{"compound": "W3VO8", "space_group": "No. 71", "method": "HSE", "magnetic moment per atom [μ_B/atom]": 0.1}
{"compound": "TaSrH7", "space_group": "No. 11", "method": "HSE", "formation energy per atom [eV per atom]": -0.2}
{"compound": "C10H6N2O4", "space_group": "No. 2", "system": "at 1.5 GPa", "method": "r2SCAN+D3(BJ)", "remark": "without LO-TO splitting", "highest-frequency Γ mode without LO–TO splitting [1/cm]": 3296}
{"compound": "ZnSn3S4", "space_group": "No. 221", "method": "GGA-PBEsol", "formation energy per atom [eV per atom]": -0.4}
{"compound": "UIrSi", "space_group": "Pnma", "method": "DFT-LDA", "density of states within about 0.4 eV of the Fermi energy [states/eV per atom]": 1.826, "spin polarization near the Fermi level [%]": 36.88, "maximum atom-resolved spin moment [μ_B]": 0.891}
{"compound": "Cd4SSe3", "space_group": "Amm2", "method": "r²SCAN", "average volume per atom [Å³/atom]": 28}
{"compound": "Ca4S3", "space_group": "R-3m", "method": "GGA-PBEsol", "average volume per atom [Å³/atom]": 25}
{"compound": "Ca6SiGe5", "space_group": "No. 5", "method": "SevenNet-l3i5 (machine-learned potential)", "remark": "without LO-TO splitting", "highest-frequency Γ mode without LO–TO splitting [1/cm]": 259}